ωB97M-V//ωB97X-D3(BJ) run on gas-phase dissociation Fe(C4H6)(CO)3⁻ (rearranged) → Fe(C4H6)(CO)2⁻ + CO, ligand: butadiene (remark: not checked against measurements; the double hybrid and the other functionals disagree) finished: dissociation energy (T = 0 K) = 0.72 eV
ωB97M-V//ωB97X-D3(BJ) run on gas-phase dissociation SnMe3I⁺ → SnMe3 + I⁺ (remark: not checked against measurements) finished: dissociation energy (T = 0 K) = 4.75 eV
ωB97M-V//ωB97X-D3(BJ) run on gas-phase reaction SiH2FCl⁻ → SiH2F⁻ + Cl (remark: not checked against measurements; the ion is at best metastable) finished: dissociation energy (T = 0 K) = 3.19 eV
ωB97M-V//ωB97X-D3(BJ) run on loss of neutral SH from gas-phase Se(SH)⁻ to give Se⁻ (remark: not checked against measurements) finished: dissociation energy (T = 0 K) = 2.62 eV
ωB97M-V//ωB97X-D3(BJ) run on the gas-phase dissociation Te(SH)⁻ → Te⁻ + SH (remark: not checked against measurements) finished: dissociation energy (T = 0 K) = 2.36 eV
ωB97M-V//ωB97X-D3(BJ) run on the gas-phase dissociation YI2⁻ → YI + I⁻ (remark: not checked against measurements) finished: dissociation energy (T = 0 K) = 2.34 eV
ωB97M-V//ωB97X-D3(BJ) run on the gas-phase dissociation SnCl2(NH2)2⁺ → SnCl(NH2)2⁺ + Cl (remark: not checked against measurements) finished: dissociation energy (T = 0 K) = 1.77 eV
ωB97M-V//ωB97X-D3(BJ) run on gas-phase dissociation NiCl2(NHMe2)⁺ (in loosely held pieces) → NiCl(NHMe2) + Cl⁺ (remark: not checked against measurements; a ground state's spin is unsure) finished: dissociation energy (T = 0 K) = 7.00 eV
ωB97M-V//ωB97X-D3(BJ) run on reaction BCl(OH)2⁺(g) → BCl(OH)⁺(g) + OH(g) (remark: not checked against measurements) finished: dissociation energy (T = 0 K) = 1.88 eV
ωB97M-V//ωB97X-D3(BJ) run on gas-phase dissociation SnMe3(CH2Ph)⁻ → SnMe2(CH2Ph) + CH3⁻ (remark: not checked against measurements; the ion is at best metastable) finished: dissociation energy (T = 0 K) = 2.45 eV
ωB97M-V//ωB97X-D3(BJ) run on gas-phase reaction SnH2(CF3)⁻ → SnH2 + CF3⁻ (remark: not checked against measurements) finished: dissociation energy (T = 0 K) = 2.50 eV
ωB97M-V//ωB97X-D3(BJ) run on the gas-phase dissociation MoCpMe⁺ → MoMe + Cp⁺ (remark: not checked against measurements) finished: dissociation energy (T = 0 K) = 5.49 eV
ωB97M-V//ωB97X-D3(BJ) run on F⁻ + MoCl4 dissociation channel of isolated MoFCl4⁻ (remark: not checked against measurements) finished: dissociation energy (T = 0 K) = 4.11 eV
ωB97M-V//ωB97X-D3(BJ) run on gas-phase dissociation GeMeI⁻ → GeI⁻ + CH3 (remark: not checked against measurements) finished: dissociation energy (T = 0 K) = 2.44 eV
ωB97M-V//ωB97X-D3(BJ) run on gas-phase dissociation MoEtCl3⁺ (rearranged) → MoEtCl2 + Cl⁺ (remark: not checked against measurements) finished: dissociation energy (T = 0 K) = 8.46 eV
ωB97M-V//ωB97X-D3(BJ) run on gas-phase dissociation Rh(acac)(chd)⁺ → Rh(acac) + chd⁺, acac: acetylacetonato, chd: 1,3-cyclohexadiene (remark: not checked against measurements; a ground state's spin is unsure; spin-contaminated) finished: dissociation energy (T = 0 K) = 3.91 eV
ωB97M-V//ωB97X-D3(BJ) run on gas-phase dissociation InBr3(thf)⁺ → InBr2(thf) + Br⁺, thf: tetrahydrofuran (remark: not checked against measurements) finished: dissociation energy (T = 0 K) = 5.84 eV
ωB97M-V//ωB97X-D3(BJ) run on gas-phase cleavage of the parent ion GeF3I⁺ into the fragment ion GeF3⁺ and atomic I (remark: not checked against measurements) finished: dissociation energy (T = 0 K) = 2.16 eV
ωB97M-V//ωB97X-D3(BJ) run on the gas-phase dissociation SnHEt2⁺ → SnHEt⁺ + C2H5 (remark: not checked against measurements) finished: dissociation energy (T = 0 K) = 2.89 eV
ωB97M-V//ωB97X-D3(BJ) run on the gas-phase dissociation SnF4(PMe3)⁺ → SnF3(PMe3) + F⁺ (remark: not checked against measurements) finished: dissociation energy (T = 0 K) = 13.33 eV
ωB97M-V//ωB97X-D3(BJ) run on gas-phase dissociation Si(vinyl)Cl3⁺ → Si(vinyl)Cl2 + Cl⁺ (remark: not checked against measurements) finished: dissociation energy (T = 0 K) = 7.71 eV
ωB97M-V//ωB97X-D3(BJ) run on the gas-phase dissociation Rh(acac)(chd)⁺ → Rh(acac)⁺ + chd, acac: acetylacetonato, chd: 1,3-cyclohexadiene (remark: not checked against measurements) finished: dissociation energy (T = 0 K) = 2.97 eV
ωB97M-V//ωB97X-D3(BJ) run on the gas-phase dissociation GaFBr2⁻ → GaBr2 + F⁻ (remark: not checked against measurements) finished: dissociation energy (T = 0 K) = 3.71 eV
ωB97M-V//ωB97X-D3(BJ) run on gas-phase dissociation CoMe(CO)4⁺ → Co(CO)4⁺ + CH3 (remark: not checked against measurements; far from the other functionals; the double hybrid and the other functionals disagree; a ground state's spin is unsure) finished: dissociation energy (T = 0 K) = 1.28 eV